| Crystal | Symmetry | System | Functional | Remark | Result |
|---|---|---|---|---|---|
| Na5H4F | No. 166 | -1% biaxial strain in the (0001) plane | PET-MAD-S 1.6 (machine-learned potential) | - | E_strain 0.523 meV atom⁻¹; ⟨σ∥⟩ (tension positive) -0.645 GPa |
| CaCu2GeS4 | No. 121 | - | r2SCAN | doubtful: two programs disagree under PBEsol | extinction coefficient at 589 nm 0.157 |
| CO2 | No. 60 | at 0.5 GPa | LDA | - | mh* (harmonic average over directions) 2.314 mₑ |
| Ti2Si2CrC5 | P3m1 | - | PBEsol+DMFT | - | largest lasting magnetic moment of any d shell in the paramagnetic regime 1.849 μ_B; maximum equal-time d-shell moment 2.454 μ_B |
| body-centered cubic Ru | - | - | r2SCAN | - | D(E) averaged from about 0.2 eV below to about 0.2 eV above EF 1.846 states/eV per atom; Fermi velocity averaged over the Fermi surface 3.892 10⁵ m/s; energy relative to fcc 534.6 meV atom⁻¹ |
| Sr3MoO6 | No. 12 | -2.25% uniaxial strain along [010] | r2SCAN | - | E_strain 3.164 meV atom⁻¹; tension-positive uniaxial stress -2.912 GPa |
| CdMgSeTe | No. 160 | - | PBEsol | - | elastic-constant Debye temperature TD 184.6 K |
| Cd2Hg2Se3Te | No. 156 | - | r2SCAN | - | volume per atom 30.8 Å3/atom |
| COS | No. 160 | at 1 GPa | r2SCAN+D3(BJ) | - | calculated bandgap 4.89 eV |
| MnFe2PtCo2 | P4mm | - | PBEsol+DMFT | - | largest lasting magnetic moment of any d shell in the paramagnetic regime 3.495 μ_B; maximum equal-time d-shell moment 3.670 μ_B |
| ZrSnTe10 | Amm2 | at 6 GPa | MS-B86bl | - | D(E) averaged from about 0.4 eV below to about 0.4 eV above EF 0.387 states/eV per atom |
| SbN9 | No. 148 | at 0.5 GPa | HSE12s | - | calculated bandgap 3.80 eV |
| Mn3CoFe6Ni6 | I4mm | +3% uniaxial strain along [001] | MEAM (force field) | - | volume per atom 11.7 Å3/atom |
| PtI2Br | C2/c | +2% biaxial strain in the (001) plane | PBEsol | - | volume per atom 31.7 Å3/atom |
| Fe6PtPd | No. 225 | +0.5% uniaxial strain along [001] | PBEsol | - | net magnetic moment μ 2.06 μB per atom |
| Cs2CrF2I4 | No. 139 | - | PBEsol+DMFT | - | calculated bandgap 0.00 eV |